| Compound | Space group | Functional | Theoretical smallest valence-to-conduction band separation at the same k-point [eV] | Density ρ [g/cm³] | E_hull (compound itself excluded from the hull) [meV per atom] |
|---|---|---|---|---|---|
| copper gold tantalum selenide Cu3Au3Ta2Se8 | R3m, #160 | DFT-HSE06 | 1.80 | 7.04 | 8 |